Calculated properties

dehydrated amorphous SiO2 surface exposing strained silicon atoms and bearing 1.4 free OH groups per square nanometer, C atom (in C4H10N; bonded to 2 H, N and C; one of 2 alike) of reacted SiH2(NEt2)2 (split into C4H12NSi (on O) and C4H10N (on Si)), surface concentration Γ = 0.69 nm⁻²
functional: HSE06 ΔSCF on r2SCAN+rVV10 geometries
remark: its lab check passed, but had no case like this; one small patch, and a learned potential made the glass; the surface is metastable, as it has a lower form; other products may be lower
C 1s core-electron binding energy (CEBE) from the adsorbate-free substrate's vacuum level on a scale anchored to one measured line: 291.25 eV

amorphous form of InGaZnO4, O atom (bonded to 1 In, 2 Ga and 1 Zn at 1.91 to 2.33 Å), quenched, defect-free, sample ID 1
functional: r2SCAN
remark: such values missed their lab check; a learned potential made the glass
¹⁷O quadrupole coupling constant (C_Q): -3.00 MHz
quadrupolar asymmetry: 0.53

amorphous InGaZnO_x (In/Ga/Zn molar ratio 3/1/2), O atom (of a hydroxyl; neighbours Zn at 2.08 Å (which has 5 O), In at 2.27 Å (6 O), In at 2.31 Å (4 O); H at 0.976 Å; 0.98 Å from the defect) at interstitial H (charge -1; as a hydroxyl; nearest metals Zn at 2.3 Å, In at 2.4 Å, In at 2.7 Å, In at 2.8 Å and In at 3.0 Å)
functional: LAK on r2SCAN geometries
remark: such values missed their lab check; a learned potential made the glass; metals trap two of the electrons, and in HSE06 such forms are almost never as stable as charge +1; includes a lasting rearrangement of the glass
¹⁷O quadrupole coupling constant (C_Q): -6.21 MHz
quadrupolar asymmetry: 0.22

amorphous Si3N4 with 4.3 NH2 and 4.3 NH per nm², carrying the product of N-H* + Ru(EtCp)(dmpd) → N-Ru(EtCp)* + Hdmpd, reaction Ru(EtCp)* + H2 → RuH(EtCp)* + H* (with that H on an atom that held the fragment), cell footprint 1.16 nm², gas pressure set to 10 Pa
functional: transition-state theory on HSE06-D3(BJ)//r2SCAN+rVV10
remark: not checked against measurements; a higher saddle may lie on the way; an unconfirmed saddle; from a constrained structure, not a true saddle; includes a rearrangement of the surface; its edge-sharing tetrahedra may be unusually reactive; one patch of a glass that a learned potential made; the precursor's own reaction is doubtful; the product can fall back, so it assumes a further step that takes 1 s; the reference surface relaxed to a lower form; the slab has a lower form
log10 of the net rate per site in s⁻¹ at 150 °C, ignoring competing reactions: -7.9
log10 of the net rate per site in s⁻¹ at 250 °C, ignoring competing reactions: -8.4
log10 of the net rate per site in s⁻¹ at 350 °C, ignoring competing reactions: -8.8
log10 of the net rate per site in s⁻¹ at 450 °C, ignoring competing reactions: -9.1